Crystal, System, Functional, Remark, Surface density of contacts between the film's Zr and the electrode's Ti [per nm²], Minimum distance between Zr in the film and Ti in the electrode [Å], ⟨d⟩ of Zr(film)–Ti(electrode) contacts [Å]
shorted metal-ferroelectric-metal structure of Pca2_1 Hf0.5Zr0.5O2(001) with Ti-terminated TiN(111) as top and bottom electrodes, "8 cation planes thick, ordered alloy, rock-salt TiN strained to fit the film, abrupt single-domain model, polarization counted from cubic fluorite, with Ta in place of all the outermost cations and 1/2 O added for each outermost cation at its top interface, polarized away from the top interface, at the interface that the polarization points toward", r2SCAN+rVV10, not checked against measurements; the film became distorted at an interface; the film reconstructed here, 13.9, 2.89, 3.37